Simulation summary

a regular Si-Si bond with added OH near the interface of SiO2 on Si(001) (model 2) (1.9 Å on the silicon side of interface no. 1) was studied in HISS (remark: one site in one model; a lower structure may be missing; not checked against measurements), where its binding energy (positive if bound) relative to a free OH radical, charge +1 before and after equals 5.99 eV, its E_b (positive = bound) vs. free OH radical, E_F = E_VBM of Si equals 4.66 eV, its energy to remove the bound OH as a free radical, with E_F at mid-gap of Si equals 3.96 eV and its OH binding energy vs. the free radical, positive when bound, E_F at the Si CBM equals 3.26 eV.
the reaction Pt(CH3)3(Cp)* → Pt(cyclo[CCHCHCHCH])(CH3)3* + H* on Si-terminated PtSi(011) (axes b < a < c) precovered with 5.7 I per nm² (slab cell with a surface area of 1.58 nm²) was studied in harmonic transition-state theory on RPBE//rev-vdW-DF2 (remark: the layer rearranges into a higher form than its reference, and a lower one may exist; may be too fast, as any rise to the separated fragments isn't counted), where its base-10 logarithm of the reaction probability per incident gas molecule at 300 °C, if not blocked by the layer equals -37.9.
Within ωB97M-V//ωB97X-D3(BJ), the reactant complex of the gas-phase oxidative addition Ir(hfac)(CO) + H2O → IrH(hfac)(OH)(CO) (singlet; hfac: hexafluoroacetylacetonate) (remark: not checked against measurements) is found to have an enthalpy minus the summed enthalpies of the isolated reactants, all at 298 K of -138.4 kJ mol⁻¹.
Within DFT (PBEsol), aluminum atoms randomly occupying niobium lattice sites in Nb₃Al [#223] (Nb-site fraction 8%, overall site fraction 6.2/100) is found to have a root-mean-square displacement of atoms from their ideal lattice positions of 0.05 Å and a greatest principal strain in any simulation cell with respect to the perfect crystal of equal volume, uncertain by ≤2 points of 0.5 %.
Within r2SCAN on HSE06 geometries, Zr at the Al position paired with the H interstitial in wurtzite AlN (charge +1, spin 1/2, about Cs symmetry, nucleus: Al with 4 N at 1.88 to 1.90 Å, 3.92 Å from the atom with the most spin, mean of 2 alike) (remark: this charge is never the stable one) is found to have an atomic spin population (Voronoi partitioning) of 0.014 electrons.
Within PBEsol on HSE06 geometries, S at the C position paired with vanadium at the Si position in 4H-SiC (4H polytype, charge 0, spin 3/2, on the quasi-cubic site of C and the quasi-cubic site of Si, about Cs symmetry, nucleus: Si with 4 C at 1.83 to 1.93 Å, 2.71 Å from the atom with the most spin, mean of 2 alike) (remark: the isotropic part lacks core polarization) is found to have an isotropic HFCC of ²⁹Si of -10.7 MHz and an A_dip(²⁹Si) (A∥ = A_iso + 2A_dip) of -0.44 MHz.
substitutional Ru on Cu sites at the θ-CuAl₂ (112)[1-10] symmetric tilt boundary (1.21 solute atoms/nm²) was studied in r2SCAN + Landauer transport (remark: this method missed its lab check on pure metals' clean boundaries; may include another fault beside the boundary; a lower structure may exist; may not be converged), where its RA_doped − RA_clean equals 0.136 fΩ m², its RA equals 0.724 fΩ m², its mean electron reflection probability equals 41.9 % and its Landauer conductance divided by cross-sectional area equals 0.5781 ×10¹⁵ S/m².
The recoil ejection of HfF from the surface of originally bare monoclinic HfO₂(-111) to which HF has been added at 0.8 per nm² (outward-normal kick to the whole HfF group incl. shared ligands, 6 Hf-O and 1 F-Hf bonds to the surface, Hf 1.71 Å below the highest atom, 1.31 nm² cell, 0 K, one trajectory, 16.88 eV recoil) was studied in r2SCAN molecular dynamics (remark: may be off, as the trajectory didn't conserve energy well), where its rise in potential energy 162.01 fs into the simulation equals 11.06 eV, its rise in potential energy 229.96 fs into the simulation equals 12.10 eV and its rise in potential energy 333.13 fs into the simulation equals 13.03 eV.
A Ga atom (bonded to 4 O; 3.33 Å from the defect) at interstitial H (charge +1; as a hydroxyl; nearest metals Ga at 2.5 Å, Ga at 2.5 Å, Ga at 3.3 Å, Zn at 3.4 Å and Ga at 3.5 Å) in amorphous In-Ga-Zn oxide (In:Ga:Zn = 1:3:2) was studied in LAK on r2SCAN geometries (remark: such values missed their lab check; a learned potential made the glass), where its C_Q (e²qQ/h) of ⁷¹Ga equals 20.7 MHz.
Within rev-vdW-DF2, outward diffusion of O at the Mo/Si-terminated tetragonal MoSi2(110) surface (the most weakly bound atom of an adsorbed layer of 5.6 O atoms/nm² (3 per cell), with the others left on the surface, from its most stable site up to 2.15 Å deep to that on the surface) (remark: not checked against measurements; metastable, as a structure with another adatom moved lies lower; a lower minimum on the inner side makes the barrier from there higher; the saddle leads to a state with another adatom moved; not the effective barrier, as the route passes a lower minimum that would trap the atom) is found to have an energy of the saddle point relative to the starting site, without zero-point energy of 0.36 eV.
Within DFT (r2SCAN), the O interstitial near the interfaces of a HfO₂/SiO₂/Si(110) gate stack (2.3 Å into the amorphous HfO2 from interface 3, the second interface of SiO2 with HfO2, bonded to 3 Hf + 1 O at charge 0, bonded to 2 Hf at charge -2) (remark: one site in one model; shallow levels aren't counted) is found to have a charge state stable for all Fermi levels in the Si band gap of -2 e.
Within LAK with a full core hole on r2SCAN geometries, an O atom (neighbours Zn at 1.96 Å (which has 4 O), Zn at 2.00 Å (5 O), In at 2.16 Å (6 O), In at 2.18 Å (6 O)) in amorphous In-Zn mixed oxide with a molar In-to-Zn ratio of 1:5 (quenched sample no. 1, free of defects, convolved with a 1 eV broadening function, energies calibrated on the observed peak of ZnO) (remark: such values missed their lab check; a learned potential made the glass) is found to have an oxygen K-edge XAS onset (0.25 Mb cross-section threshold) of 531.67 eV, an absorption-weighted mean photon energy ⟨E⟩ at the O K edge from 528 to 548 eV of 538.67 eV, an O K-edge XANES peak energy (peak 1 of 2) of 533.9 eV and a hν at the 2nd of 2 O K-edge absorption maxima of 539.0 eV.
Si diffusion by exchange with a vacancy in Ta₂AlC [#194] (Al-site substitutional–vacancy pair, vacancy also on the Al site) was studied in DFT (r2SCAN), where its μ(Si) at the transition state equals 0 Bohr magnetons, its saddle-point relaxation volume equals -2.6 Å^3, its nearest silicon-tantalum distance at the transition state equals 2.77 Å and its nearest silicon-aluminum distance at the transition state equals 3.08 Å.
Within ωB97M-V/C-PCM//B3LYP-D4, Al–Sb bond cleavage in AlCl₂(H₂O)-SbH₂ (a cluster model of AlSb) by HF in aqueous solution (microsolvated by 3 extra waters, 1 mol/L etchant, metal binds the entering ligand first) (remark: this method missed its lab check; the metal has fewer neighbors than in many solids, so may react far more easily than its film; the metal may hold too few waters; ωB97M-V's barriers on metals are below measured ones) is found to have an overall free-energy barrier ΔG‡ (25 °C, largest climb from the reactants or any earlier minimum) of 32.2 kJ mol⁻¹ and a log10 of the per-bond transition state theory rate in s⁻¹ at 25 °C in 1 M etchant of 7.1.
An O atom (in a molecule with no bond to the surface; bonded to H and O; donating an H bond to O; one of 2 alike) of intact adsorbed H2O2 on a-InGaZnO₄ (6.9 OH/nm²) (surface coverage 0.86 nm⁻²) was studied in r2SCAN ΔSCF on r2SCAN+rVV10 geometries (remark: not checked against measurements; one small patch, and a learned potential made the glass; the surface is metastable, as it has a lower form), where its initial-state effect on the oxygen 1s binding-energy shift with respect to O bound to H and O in gas-phase H₂O₂ equals -0.51 eV.
Within ωB97M-V//r2SCAN+rVV10, the reaction O-H* + Ti(NMe2)4 → O-Ti(NMe2)3* + HNMe2 (first ligand exchange) on hydroxylated hexagonal La₂O₃(0001) surface with 10.0 OH/nm² (in-plane supercell area 1.20 nm²) (remark: not checked against measurements) is found to have a precursor-state adsorption energy before reaction (negative = bound) of -1.30 eV, an overall reaction energy, from separated reactants to separated products of -1.71 eV, a reaction energy ΔE, separated reactants → separated products, at the most favorable site found of -1.93 eV, an energy of the adsorbed products relative to the separated reactants, before desorption of -1.96 eV and a desorption energy E_des (gaseous product) of 0.25 eV.